First-principles data

With r2SCAN+SOC, we obtain for Ag3Au4La2 (Fmmm, no. 69) (remark: doubtful: it includes the strain energy of another functional's geometry) an enthalpy of formation of -0.54 eV/atom.
Calculations on the (110) face of Rh3Ru (P4/mmm, no. 123) (slab thickness = 7.5 Å) with PBEsol yield a density of states within about 0.2 eV of the Fermi energy of 1.637 states/eV per atom.
Calculations on the neutral v_{Si} defect in ordered Ge0.5Si0.5C (R3m, no. 160) (pure-element reservoirs, 28-atom supercell) with rev-vdW-DF2 yield a formation energy of 3.80 eV.
Calculations on the (11-20) face of Ga4CdSb4S (R3m, no. 160) (slab thickness = 8.6 Å) with MS0 (remark: doubtful: it includes the strain energy of another functional's geometry) yield a surface energy γ of 0.52 J/m².
With HSE06, we obtain for the (100) surface of Sc4TiN4 (I4/m) (7.0 Å film) a density of states within about 0.2 eV of the Fermi energy of 0.405 states/eV per atom.
Calculations on the As_{Si} defect (site 2 of 3) in Ni2NbTiSi4 (P4mm, no. 99) (1 out of 16) with r2SCAN yield a density of states within about 0.4 eV of the Fermi energy of 0.487 states/eV per atom, a near-EF spin polarization of -7.79 %, a total spin moment per cell of 4.63 μ_B and a maximum local spin moment of 0.427 μ_B.
Calculations on a neutral Hf vacancy (site 2 of 2) in Hf3Si (I4/mmm) (36-atom cell) with revTPSS yield a density of states within about 0.4 eV of the Fermi energy of 0.856 states/eV per atom.
With r2SCAN, we obtain for a neutral Si vacancy in Cu2In2SiS6 (Cc) (44-atom cell) an average outward displacement of the defect's nearest neighbors of -0.154 Å and a maximum host-atom displacement of 1.501 Å.
Calculations on the neutral v_{Pt} defect in NiPtNb2 (P4/mmm, no. 123) (32-atom host supercell) with BEEF-vdW yield a density of states within about 0.4 eV of the Fermi energy of 0.838 states/eV per atom.
Calculations on the (10-10) face of GaNi4Zr2Sb (P-3m1, no. 164) (slab thickness = 10.7 Å) with HSE06 yield a density of states within about 0.2 eV of the Fermi energy of 0.451 states/eV per atom.
With rev-vdW-DF2, we obtain for the Mo_{W} defect (site 2 of 2) in W3Ta2C5 (Cm, no. 8) (1 out of 9) (remark: doubtful: it includes the strain energy of another functional's geometry) a ΔE_sub of -0.02 eV.
With PBEsol, we obtain for the neutral v_{La} defect in monazite LaPO4 (pure-element reservoirs, 24-atom supercell) a formation energy of 15.11 eV.
Calculations on Ir5Mo (Amm2, no. 38) with PBEsol yield a mean atomic volume of 14.2 Å³ per atom.
Calculations on the (110) face of Ni2PdCo (P4/mmm, no. 123) (slab thickness = 3.6 Å) with HSE12s (remark: doubtful: the cells may be in different spin or electronic states, so their differences needn't come from the stated change) yield a magnetic moment per atom of 1.13 μ_B/atom.
With BEEF-vdW, we obtain for the (100) surface of Ni4Au3 (I4/mmm) (4.1 Å film) a magnetic moment per atom of 0.41 μ_B/atom.
With HSE06, we obtain for the (100) face of PbSbO2I (Cmcm, no. 63) (slab thickness = 8.6 Å) a surface energy γ of 0.36 J/m².